Within r²SCAN + T-matrix and Boltzmann transport, tungsten on a lattice site in cubic diamond (carbon) (charge state -1, 1 unpaired electron, free-carrier scattering neglected, defect concentration 1 × 10²⁰ cm⁻³, T = 300 K, RTA) (remark: this method missed its lab check on dopants that give free carriers; leaves out scattering by the defect's spin or reorientation; rough, as its electronic state depends on the k-points; the force constants are rough) is found to have an upper cutoff frequency for 50% of the cumulative phonon thermal conductivity of 13 THz and a mean free path below which phonons carry 50% of the heat of 100 nm. Within PBEsol (partly with r²SCAN force constants) + T-matrix and Boltzmann transport, a lanthanum atom occupying a carbon lattice site in 4H-silicon carbide (space group P63mc) (4H, C(h) site, q = +3, La off-site after relaxation, no phonon-carrier scattering, n_def = 1e20 cm⁻³, T = 300 K, RTA) (remark: the same calculation in r2SCAN missed its lab check on dopants that give free carriers; the defect's scattering is probably a little low; from a small supercell, whose images affect the defect strongly) is found to have an upper cutoff frequency for 50% of the cumulative phonon thermal conductivity of 2.0 THz and a mean free path below which phonons carry 50% of the heat of 260 nm. A silicon atom occupying an oxygen lattice site in beta-gallium oxide (threefold O site with two tetrahedral Ga neighbors, neutral, Si relaxed off-site, 1×10²⁰ cm⁻³, 300 K, RTA) was studied in r²SCAN + T-matrix and Boltzmann transport (remark: this method missed its lab check), where its upper cutoff frequency for 50% of the cumulative phonon thermal conductivity equals 2.0 THz and its mean free path below which phonons carry 50% of the heat equals 96 nm. A boron atom occupying an oxygen lattice site in zinc oxide (q = +3, B relaxed off-site to a vacancy–interstitial-like geometry, no electron–phonon scattering, defect density 1e20 cm⁻³, T = 300 K, relaxation time approximation) was studied in PBEsol (partly with r²SCAN force constants) + T-matrix and Boltzmann transport (remark: the same calculation in r2SCAN missed its lab check on dopants that give free carriers; the defect's scattering is probably a little low; from a small supercell, whose images affect the defect strongly; the force constants are rough), where its upper cutoff frequency for 50% of the cumulative phonon thermal conductivity equals 1.5 THz and its mean free path below which phonons carry 50% of the heat equals 82 nm. Within r²SCAN + T-matrix and Boltzmann transport, a palladium atom occupying a magnesium lattice site in magnesium oxide (neutral charge state, spin moment 2 μ_B, defect density 1×10²⁰ cm⁻³, within the RTA at 300 K) (remark: this method missed its lab check; leaves out scattering by the defect's spin or reorientation) is found to have an upper cutoff frequency for 50% of the cumulative phonon thermal conductivity of 6.8 THz and a mean free path below which phonons carry 50% of the heat of 23 nm. Within HSE06 (partly with r²SCAN force constants) + T-matrix and Boltzmann transport, an interstitial phosphorus atom in gallium nitride (1 × 10²⁰ cm⁻³ neutral defects, each with 1 unpaired spin, at 300 K within the RTA) (remark: the same calculation in r2SCAN missed its lab check; leaves out scattering by the defect's spin or reorientation; from a small supercell, whose images affect the defect strongly) is found to have an upper cutoff frequency for 50% of the cumulative phonon thermal conductivity of 1.9 THz and a mean free path below which phonons carry 50% of the heat of 900 nm. Within r²SCAN + T-matrix and Boltzmann transport, a magnesium atom occupying a hafnium lattice site in monoclinic hafnium oxide (space group P21/c) (charge state +1, 1 unpaired electron, free-carrier scattering neglected, defect concentration 1 × 10²⁰ cm⁻³, T = 300 K, RTA) (remark: this method missed its lab check on dopants that give free carriers; the defect's scattering is probably a little low; leaves out scattering by the defect's spin or reorientation; the host's anharmonic force constants fit less well than usual; rough, as a distortion around the defect is nearly unstable) is found to have an upper cutoff frequency for 50% of the cumulative phonon thermal conductivity of 2.2 THz and a mean free path below which phonons carry 50% of the heat of 19 nm. Within r²SCAN + T-matrix and Boltzmann transport, Mg on Sn's site in rutile SnO2 (space group P42/mnm) (charge -1, 1 unpaired electron, no free-carrier scattering, 1e20 defects/cm³, 300 K, relaxation-time approximation) (remark: this method missed its lab check on dopants that give free carriers; the defect's scattering is probably a little low; leaves out scattering by the defect's spin or reorientation; the change in the bonds probably reaches beyond the atoms calculated; sensitive to a small gap between the defect's levels) is found to have an upper cutoff frequency for 50% of the cumulative phonon thermal conductivity of 2.4 THz and a mean free path below which phonons carry 50% of the heat of 81 nm. Within PBEsol (partly with r²SCAN force constants) + T-matrix and Boltzmann transport, an interstitial nickel atom in monoclinic zirconia (charge state +2, free-carrier scattering neglected, defect concentration 1 × 10²⁰ cm⁻³, T = 300 K, RTA) (remark: the same calculation in r2SCAN missed its lab check on dopants that give free carriers; the defect's scattering is probably a little low; the host's anharmonic force constants fit less well than usual) is found to have an upper cutoff frequency for 50% of the cumulative phonon thermal conductivity of 2.7 THz and a mean free path below which phonons carry 50% of the heat of 27 nm. Interstitial Si in cubic BAs (space group F-43m) (neutral, 1e20 defects/cm³, 300 K, relaxation-time approximation) was studied in r²SCAN + T-matrix and Boltzmann transport (remark: this method missed its lab check; its structure depends on the supercell's size), where its upper cutoff frequency for 50% of the cumulative phonon thermal conductivity equals 3.9 THz and its mean free path below which phonons carry 50% of the heat equals 110 nm. A chlorine atom occupying an antimony lattice site in aluminum antimonide (neutral, off-site Cl, vacancy–interstitial-like, defect concentration 1×10²⁰ cm⁻³, 300 K, RTA) was studied in PBEsol (partly with r²SCAN force constants) + T-matrix and Boltzmann transport (remark: the same calculation in r2SCAN missed its lab check; rough, as a distortion around the defect is nearly unstable), where its upper cutoff frequency for 50% of the cumulative phonon thermal conductivity equals 0.81 THz and its mean free path below which phonons carry 50% of the heat equals 420 nm. Within r²SCAN + T-matrix and Boltzmann transport, an interstitial magnesium atom in rutile germanium dioxide (space group P42/mnm) (charge state +2, free-carrier scattering neglected, defect concentration 1 × 10²⁰ cm⁻³, T = 300 K, RTA) (remark: this method missed its lab check on dopants that give free carriers; the defect's scattering is probably a little low) is found to have an upper cutoff frequency for 50% of the cumulative phonon thermal conductivity of 3.5 THz and a mean free path below which phonons carry 50% of the heat of 56 nm. Within PBEsol (partly with r²SCAN force constants) + T-matrix and Boltzmann transport, an interstitial oxygen atom in indium nitride (charge state +1, 1 unpaired electron, free-carrier scattering neglected, defect concentration 1 × 10²⁰ cm⁻³, T = 300 K, RTA) (remark: the same calculation in r2SCAN missed its lab check on dopants that give free carriers; the defect's scattering is probably a little low; leaves out scattering by the defect's spin or reorientation; from a small supercell, whose images affect the defect strongly; the host's gap nearly or wholly closes in this functional; rough, as an atom is too loosely held to be harmonic) is found to have an upper cutoff frequency for 50% of the cumulative phonon thermal conductivity of 1.6 THz and a mean free path below which phonons carry 50% of the heat of 150 nm.